Simulation summary

Task: estimate the PBEsol+SOC result for YRh$_{2}$B$_{2}$C in Fmmm, orthorhombic.
Answer: D(E) averaged from about 0.4 eV below to about 0.4 eV above E$_{F}$ 0.366 states/eV per atom

Q: What does optPBE-vdW give for Bi substituting for Mg in MgF2 in Pbcn (1 in 8)?
A: The net spin magnetisation per cell is 0.999 μ_B and the largest local spin magnetic moment μ$_{spin}$ is 0.435 μ_B.

Q: What does GAM give for U$_{3}$ReO$_{12}$ in Im$\bar{3}$m, cubic (remark: doubtful: the cell and its end members may not have kept one structure)?
A: The energy relative to the composition-weighted average of UO$_{3}$ and ReO$_{3}$ in their Pm$\bar{3}$m forms is 39.65 meV/atom.

Task: estimate the HSE06 result for neutral V$_{Pt}$ (site 1 of 3) in Ca$_{2}$Pt$_{4}$Zn$_{3}$Ga in P$\bar{4}$m2, tetragonal (30-atom cell).
Answer: D(E) averaged from about 0.4 eV below to about 0.4 eV above E$_{F}$ 0.290 states/eV per atom

Task: estimate the PBEsol result for Ba$_{2}$IrNiZn$_{6}$ in R$\bar{3}$m, rhombohedral.
Answer: D(E) averaged from about 0.2 eV below to about 0.2 eV above E$_{F}$ 0.446 states/eV per atom, G$_{Hill}$ 23.97 GPa, E$_{VRH}$ 63.88 GPa, elastic stiffness constant C$_{11}$ 106.4 GPa, elastic stiffness constant C$_{12}$ 42.52 GPa and elastic stiffness constant C$_{13}$ 51.46 GPa

Task: estimate the PBEsol result for Ag3CuAl3 in I4mm.
Answer: atomic volume 15.2 A^3/atom

Task: estimate the r2SCAN result for Zr8Ga2BC in P422.
Answer: atomic volume 18.1 A^3/atom

Task: estimate the HSE06 result for the (001) surface of CeAgSi2 in Cmcm (4.1 Å film) (remark: doubtful).
Answer: work function 4.15 eV